| Formula | Symmetry | Functional | Energy of formation [eV per atom] |
|---|---|---|---|
| monoclinic Ru<sub>2</sub>Fe | P2<sub>1</sub>/m, #11 | PET-OMat-S (machine-learned potential) | 0.15 |
| tetragonal Sc<sub>4</sub>AsS<sub>3</sub> | I4/mmm, #139 | PBEsol | -1.86 |
| monoclinic BiInTlLaSe<sub>4</sub> | P2/m, #10 | RPA@r²SCAN | -0.97 |
| orthorhombic AlInSbAs | Pmm2, #25 | PBEsol | -0.17 |